compound  system  theory  shortest nonbonded distance from adsorbate F to surface Ga [Å]  largest change in C-F bond length on adsorption [Å]
CF4 adsorbate on a clean GaN(10-10) substrate  adsorbed as the whole molecule, 1.01 per square nanometre  r2SCAN+rVV10  2.60  0.023